{"compound": "Li2CdSiS2Te2", "space_group": "Fmm2", "method": "DFT-r2SCAN", "formation energy from the elements [eV per atom]": -0.85}
{"compound": "ScAl2CNO", "space_group": "R-3m", "method": "SevenNet-l3i5+D3(BJ) (machine-learned potential)", "bulk modulus K [GPa]": 180}
{"compound": "Sc2NbVSi2", "space_group": "P-4m2", "method": "DFT-PBEsol", "DOS within ~0.4 eV of EF [states/eV per atom]": 0.821, "spin polarisation in the vicinity of the Fermi level [%]": 0.43, "maximum zone-centre vibrational frequency of the computational cell [cm-1]": 364.4, "ΔH_mix relative to ScNbSi (P4/nmm) and ScVSi (P4/nmm) [meV/atom]": 1.648}
{"compound": "Ni5Si", "space_group": "Cmmm", "method": "DFT-HSE06", "DOS within ~0.2 eV of EF [states/eV per atom]": 0.271, "spin polarisation in the vicinity of the Fermi level [%]": 9.36, "maximum spin magnetic moment on a single atom [μB]": 0.839}